Computed values

crystal  space group  theory  result
GdGa3(BO3)4  R32  r²SCAN  hole effective mass m_h* in the (001) plane 4.0 m₀; m*_h,∥c 13 m₀
ZnMnIn4S8  Cm  r2SCAN+rVV10  m*_h,b 0.77 m₀; m*_h,∥c 10 m₀
K4CaCl6  #167  r2SCAN+rVV10  hole effective mass m_h* in the (001) plane 10 m₀; m*_h,∥c 27 m₀
ZnFe(O2)F5  #74  r2SCAN+U  m*_h,∥c 24 m₀; hole eff. mass (a direction) 44 m₀
TlMn(BO3)2  #2  r2SCAN+U  m*_h (20° off [1−11]) 3.1 m₀; m*_h (10° off [1−1−1]) 3.8 m₀; m*_h (22° off [11−1]) 7.1 m₀
NiMnCl4  #10  r2SCAN+U+rVV10  hole eff. mass (a direction) 2.1 m₀; m*_h,b 2.5 m₀
C15H8FNO2  #2  r2SCAN+rVV10  hole effective mass at 10° from the b axis 4.0 m₀; hole effective mass at 17 degrees from the crystallographic a direction 6.1 m₀; hole mass 14° off the ab-plane normal 8.3 m₀
CsKTl2Te2  #164  r2SCAN+rVV10  hole effective mass m_h* in the (001) plane 0.66 m₀; m*_h,∥c 1.4 m₀
La2As4O9  #2  r²SCAN  hole mass 6° off the ab-plane normal 1.1 m₀; hole effective mass at 18° from the normal to the bc plane 4.8 m₀; hole effective mass at 15° from the b axis 8.8 m₀
KLiCeS3  #11  r2SCAN+rVV10  m*_h,b 4.2 m₀; hole effective mass at 2° from the normal to the bc plane 6.6 m₀; hole eff. mass (2° from c) 14 m₀
Sr3Os2O10  #12  r²SCAN  hole effective mass at 11° from the normal to the bc plane 1.0 m₀; hole eff. mass (11° from c) 5.8 m₀; m*_h,b 33 m₀
KFeCr2O7(O2)  #11  r2SCAN+U  m*_h,b 1.5 m₀